Calculations on an isolated Ir adatom at the A step of stepped Ag(111) (square microfacet) with transition-state theory on r2SCAN+rVV10 (remark: this method missed its lab check on barriers; the adatom is metastable, as it's lower once it enters or rearranges the surface) yield a terrace diffusion hop rate per path at 25 °C of 4.3e+10 s⁻¹.

With transition-state theory on RPBE with PBEsol's prefactor, we obtain for a single In adatom at a close-packed step of Rh(100) (remark: the same calculation in r2SCAN+rVV10 missed its lab check on barriers) a terrace diffusion hop rate per path at 25 °C of 530000 s⁻¹, a terrace diffusion hop rate per path at 100 °C of 1.2e+07 s⁻¹, a terrace diffusion hop rate per path at 250 °C of 4.4e+08 s⁻¹ and a terrace diffusion hop rate per path at 400 °C of 3.3e+09 s⁻¹.

Calculations on a single zirconium adatom at the B-type step edge, with its triangular microfacet, on titanium (0001) with transition-state theory on RPBE with PBEsol's prefactor (remark: the same calculation in r2SCAN+rVV10 missed its lab check on barriers; only a scale, as the barrier is under 3 kT) yield a terrace diffusion hop rate per path at 25 °C of 6.6e+11 s⁻¹, a terrace diffusion hop rate per path at 100 °C of 7.3e+11 s⁻¹, a terrace diffusion hop rate per path at 250 °C of 8.1e+11 s⁻¹ and a terrace diffusion hop rate per path at 400 °C of 8.6e+11 s⁻¹.

Calculations on an isolated Au adatom at the A step of stepped Ir(111) (square microfacet) with transition-state theory on r2SCAN+rVV10 (remark: this method missed its lab check on barriers) yield a terrace diffusion hop rate per path at 25 °C of 1.1e+09 s⁻¹, a terrace diffusion hop rate per path at 100 °C of 4.6e+09 s⁻¹, a terrace diffusion hop rate per path at 250 °C of 2.3e+10 s⁻¹ and a terrace diffusion hop rate per path at 400 °C of 5.6e+10 s⁻¹.

Calculations on an isolated Nb adatom at a close-packed step edge of V(110) with transition-state theory on RPBE with PBEsol's prefactor (remark: the same calculation in r2SCAN+rVV10 missed its lab check on barriers) yield a terrace diffusion hop rate per path at 25 °C of 6.5e+09 s⁻¹, a terrace diffusion hop rate per path at 100 °C of 2e+10 s⁻¹ and a terrace diffusion hop rate per path at 250 °C of 7.5e+10 s⁻¹.

Calculations on a single Zr adatom at an A step (with a square microfacet) of Ni(111) with transition-state theory on RPBE (remark: the same calculation in r2SCAN+rVV10 missed its lab check on barriers) yield a terrace diffusion hop rate per path at 25 °C of 6.7e+10 s⁻¹.

With transition-state theory on RPBE with r2SCAN+rVV10's prefactor, we obtain for a single nickel adatom at the B-type step edge, with its triangular microfacet, on aluminum (111) (remark: the same calculation in r2SCAN+rVV10 missed its lab check on barriers; the adatom is metastable, as it's lower once it enters or rearranges the surface; only a scale, as the barrier is under 3 kT) a terrace diffusion hop rate per path at 250 °C of 1.8e+11 s⁻¹ and a terrace diffusion hop rate per path at 400 °C of 3.5e+11 s⁻¹.

Calculations on a single Ir adatom at an A step (with a square microfacet) of fcc Co(111) with transition-state theory on RPBE (remark: the same calculation in r2SCAN+rVV10 missed its lab check on barriers) yield a terrace diffusion hop rate per path at 25 °C of 2.5e+10 s⁻¹ and a terrace diffusion hop rate per path at 100 °C of 6e+10 s⁻¹.

Calculations on an isolated Rh adatom at the A step of stepped Pt(111) (square microfacet) with transition-state theory on RPBE with PBEsol's prefactor (remark: the same calculation in r2SCAN+rVV10 missed its lab check on barriers; functionals disagree on its spin) yield a terrace diffusion hop rate per path at 25 °C of 1.4e+09 s⁻¹, a terrace diffusion hop rate per path at 100 °C of 6.3e+09 s⁻¹, a terrace diffusion hop rate per path at 250 °C of 3.5e+10 s⁻¹ and a terrace diffusion hop rate per path at 400 °C of 9e+10 s⁻¹.

With transition-state theory on r2SCAN+rVV10, we obtain for a single zinc adatom at the B-type step edge, with its triangular microfacet, on gold (111) (remark: this method missed its lab check on barriers) a terrace diffusion hop rate per path at 25 °C of 1.8e+10 s⁻¹ and a terrace diffusion hop rate per path at 100 °C of 4.6e+10 s⁻¹.

With transition-state theory on PBEsol with r2SCAN+rVV10's prefactor, we obtain for an isolated Mo adatom at the A step of stepped Re(0001) (square microfacet) (remark: the same calculation in r2SCAN+rVV10 missed its lab check on barriers) a terrace diffusion hop rate per path at 25 °C of 12000 s⁻¹, a terrace diffusion hop rate per path at 100 °C of 600000 s⁻¹, a terrace diffusion hop rate per path at 250 °C of 5e+07 s⁻¹ and a terrace diffusion hop rate per path at 400 °C of 5.9e+08 s⁻¹.

With transition-state theory on r2SCAN+rVV10, we obtain for a single Pt adatom at an A step (with a square microfacet) of Cu(111) (remark: this method missed its lab check on barriers; the adatom is metastable, as it's lower once it enters or rearranges the surface; only a scale, as the barrier is under 3 kT) a terrace diffusion hop rate per path at 25 °C of 7.1e+10 s⁻¹, a terrace diffusion hop rate per path at 100 °C of 1.3e+11 s⁻¹, a terrace diffusion hop rate per path at 250 °C of 2.5e+11 s⁻¹ and a terrace diffusion hop rate per path at 400 °C of 3.7e+11 s⁻¹.

Calculations on a single Al adatom at an A step (with a square microfacet) of Os(0001) with transition-state theory on r2SCAN+rVV10 (remark: this method missed its lab check on barriers) yield a terrace diffusion hop rate per path at 25 °C of 8.9e+08 s⁻¹, a terrace diffusion hop rate per path at 100 °C of 4.8e+09 s⁻¹, a terrace diffusion hop rate per path at 250 °C of 3.3e+10 s⁻¹ and a terrace diffusion hop rate per path at 400 °C of 9.7e+10 s⁻¹.